Computed values

Pt2InGa [P21/m] | r²SCAN | formation energy: -0.7 eV atom⁻¹
Bi2HfS5 [Pnma] | r2SCAN+rVV10 | formation energy: -0.9 eV atom⁻¹
MnNiSn [Cmcm] | r²SCAN | formation energy: -0.2 eV atom⁻¹
Cu2MgZrO4 [Pbcm] | r²SCAN | formation energy: -2.3 eV atom⁻¹
Ba4Ge3Bi [Amm2] | r2SCAN+rVV10 | formation energy: -0.8 eV atom⁻¹
Ta8Pt2C7 [P-3m1] | r²SCAN | formation energy: -0.7 eV atom⁻¹
Ni2VPb [Cmcm] | r²SCAN | formation energy: 0.0 eV atom⁻¹
ScV4C4 [I4/m] | r²SCAN | formation energy: -0.7 eV atom⁻¹
Hg4Cd30Te [C2/m] | r2SCAN+rVV10 | formation energy: 0.0 eV atom⁻¹
LaCuO3 [R-3c] | r²SCAN | formation energy: -2.3 eV atom⁻¹
LiScCo2Sn2 [P-3m1] | r²SCAN | formation energy: -0.2 eV atom⁻¹
Cs3ZnF5 [I4/mcm] | r²SCAN | formation energy: -2.8 eV atom⁻¹
LuCu16B15S32 [P-4] | B3LYP | formation energy: -0.5 eV atom⁻¹
TbTa3O9 [C2/m] | HSE | formation energy: -3.1 eV atom⁻¹
Ti2TcPd5 [Pmmm] | r²SCAN | formation energy: -0.5 eV atom⁻¹
MgSc6C2O6 [Fmmm] | r²SCAN | formation energy: -2.8 eV atom⁻¹
FeTi2N3 [P21/m] | r²SCAN | formation energy: -1.3 eV atom⁻¹
EuHg7Zn8Se8S8 [R3m] | r2SCAN+rVV10 | formation energy: -0.6 eV atom⁻¹
SrSi4O9 [Ama2] | HSE | formation energy: -3.0 eV atom⁻¹
CeHf2N4 [Cmcm] | r²SCAN | formation energy: -1.8 eV atom⁻¹
CaB2C2 [P4/mbm] | HSE | formation energy: -0.3 eV atom⁻¹
Hf6Ru2Pd5Al16 [I4/mmm] | r²SCAN | formation energy: -0.7 eV atom⁻¹
Sc3Ga5O12 [P21/m] | HSE | formation energy: -2.6 eV atom⁻¹
ReSb5O12(SO4)4 [R3] | r2SCAN+rVV10 | formation energy: -1.4 eV atom⁻¹